First-principles data

DFT-PBE gives SnGe2Te3 [Cm] an average volume per atom of 29.7 Å³ per atom.

PET-OMat-S (machine-learned potential) predicts that TiSi [No. 65] (+1.5% uniaxial strain along [001]) has an average volume per atom of 14.6 Å³ per atom.

SevenNet-l3i5+D3(BJ) (machine-learned potential) gives BaSr2P2O8 [No. 166] an average volume per atom of 13.4 Å³ per atom.

PET-OMat-S (machine-learned potential) gives NbWRu2O8 [P2/m] (+0.8% biaxial strain in the (100) plane) (remark: doubtful: it relaxed to a cell whose proportions differ from the given one's by over 8%) an average volume per atom of 11.5 Å³ per atom.